Calculated properties

When orthorhombic Mg3HgSTe3 (Pmm2) (uniaxial ε_[100] = +1%, ε_⊥ = 0) is calculated with PBE0+D3(BJ)-ATM, the calculated band gap is 2.62 eV.